V$_{8}$Ru [I4/mmm] by DFT-r2SCAN -> average atomic basin volume of vanadium from Bader analysis 12.4 Å³, average atomic basin volume of ruthenium from Bader analysis 19.1 Å³